Computed values

DFT-r2SCAN run on calcium gallium silicide (Ca2GaSi) (Amm2) finished: average DOS within approximately ±0.2 eV of the Fermi level = 0.290 states/eV per atom, avg. Fermi velocity v_F = 4.538 10⁵ m/s
rev-vdW-DF2 run on Zn2Ga4SeS7 (Pm) finished: mean bond length at the Se site for 3-fold coordination = 2.523 Å, mean bond length at the S site for 3-fold coordination = 2.371 Å
HSE12s run on Co2PdAl3 intermetallic (P4/mmm) finished: average DOS within approximately ±0.2 eV of the Fermi level = 0.159 states/eV per atom
LAK run on Sn2GeSi (I-42d), neutral V_Ge center, supercell size: 32 atoms, reference: pure elements (remark: doubtful: it includes the strain energy of another functional's geometry) finished: formation enthalpy = 1.8 eV
DFT-r2SCAN run on δ′-Ti2N (I41/amd), Au substituting for Ti, 1 in 20 finished: average DOS within approximately ±0.4 eV of the Fermi level = 0.515 states/eV per atom
r2SCAN+SOC run on TaWSe3Te (Imm2), neutral V_Se center (site 2 of 3), periodic cell with 24 atoms finished: average DOS within approximately ±0.4 eV of the Fermi level = 0.414 states/eV per atom
rMS-RPBEl run on SrIrBN (P4/nmm), (1 0 0) slab, 9.4-Å-thick slab (remark: doubtful: it includes the strain energy of another functional's geometry) finished: surface energy σ = 1.5 J/m^2
rVV10 run on tungsten chloride (WCl4) (C2/m), neutral V_W center, Cl-rich environment, 40 atoms per supercell finished: formation enthalpy = -1.8 eV
DFT-r2SCAN run on ScFeGe (I4/mmm), (100) surface, 7.8 Å film (remark: doubtful) finished: E_vac − E_F = 3.9 eV
rev-vdW-DF2 run on hafnium boride (HfB2) (P-3m1), Sn_Hf center, site fraction 1/18 (remark: doubtful: it includes the strain energy of another functional's geometry) finished: substitution energy E_sub = 7.1 eV
DFT (LDA) run on titanium tungsten silicide (Ti3WSi8) (C222) finished: average DOS within approximately ±0.4 eV of the Fermi level = 0.346 states/eV per atom
DFT-r2SCAN run on niobium nickel germanide (Nb2NiGe2) (C2/m), (1 0 0) slab, 8.6-Å-thick slab finished: average DOS within approximately ±0.2 eV of the Fermi level = 0.569 states/eV per atom
DFT-HSE06 run on silver aluminum oxide (AgAlO2) (P6_3/mmc), Pt_Al center, x_Pt = 12.5% finished: theoretical widest gap in the density of states around E_F = 2.187 eV, theoretical HOMO-LUMO gap = 0.000 eV; vs measured: undoped AgAlO2 (β, cristobalite type): band gap 2.95 eV
rVV10 run on HfTiSe3Te (P2_1/m), neutral Te_Hf center, supercell size: 24 atoms, reference: pure elements finished: formation enthalpy = 4.0 eV
DFT-PBEsol run on CGeSi3 (Imm2) finished: average DOS within approximately ±0.4 eV of the Fermi level = 0.084 states/eV per atom
MVS run on TaWMo2Ge4Si4 (Imm2) finished: average DOS within approximately ±0.4 eV of the Fermi level = 0.250 states/eV per atom